Calculated properties

compound  space group  measured  theory  shear modulus G [GPa]  Young's modulus (Y) [GPa]
Pt2ZrO6  P42/mnm  -  r2SCAN  75  204
hexagonal YNb3O6  P-62m, hexagonal  -  r2SCAN  102  256
cubic perovskite CsCdBr3  Pm-3m  CsCdBr3 (hexagonal, P63/mmc): shear modulus 7.7 GPa (G66 component)  r2SCAN+rVV10  16  40
Ti3W  Fm-3m  -  r2SCAN  14  41
hexagonal Be4TeO7  P63mc, hexagonal  -  r2SCAN  124  309
HgNiPtO4  P4122  -  r2SCAN+U  36  100
monoclinic LiIr3O8  C2/m, monoclinic  -  r2SCAN  91  235
tetragonal TlInAl2As4  I-4, tetragonal  -  r2SCAN+rVV10  34  87
InF3  Cmcm  -  r2SCAN  23  52
alpha-As4S4  -  -  r2SCAN+rVV10  8  20
trigonal CrHfSbO6  P-31c, trigonal  -  r2SCAN+U  118  299
ScS  P63/mmc  -  r2SCAN+rVV10  70  173